DFT results

r2SCAN gives Zr2SnO5 in P21/c a formation enthalpy of -3.13 eV atom⁻¹.
PBE0 gives Al2Mo2O8(AsO4) in C2/c a formation enthalpy of -1.99 eV atom⁻¹.
r2SCAN+U gives Ba4CaLaFe6O16 in P4/mmm a formation enthalpy of -2.44 eV atom⁻¹.
r2SCAN gives Mg3Ru2 in P4/mbm a formation enthalpy of 0.13 eV atom⁻¹.
r2SCAN gives LiTiSiN3 in Cc a formation enthalpy of -1.36 eV atom⁻¹.
r2SCAN gives K3CaY3Sc6Ni6Bi8Se3 in P3m1 a formation enthalpy of -0.96 eV atom⁻¹.
r2SCAN predicts that SrLa2Ga2O7 in I4/mmm has a formation enthalpy of -2.98 eV atom⁻¹.
B3LYP predicts that TlRh15(BO3)16 in R-3 has a formation enthalpy of -1.84 eV atom⁻¹.
r2SCAN gives Heusler Fe2VAl a formation enthalpy of -0.27 eV atom⁻¹.
r2SCAN gives LiCuP2O6 in C2/c a formation enthalpy of -2.06 eV atom⁻¹.
HSE06+D3 gives zinc-blende ZnS a formation enthalpy of -0.96 eV atom⁻¹. Measurements on it find a formation enthalpy of -205.98 kJ/mol (sphalerite, 298.15 K).
r2SCAN gives Be4ZrN4 in C2/c a formation enthalpy of -1.28 eV atom⁻¹.